How well do first-principles methods describe Ca3AlN3 (P21/c)?

Density: calculated: DFT (r2SCAN) 3.09 g/cm³; r2SCAN+rVV10 3.11 g/cm³ | experiment: 2.993 g/cm³ (monoclinic, single crystal, calculated from X-ray cell)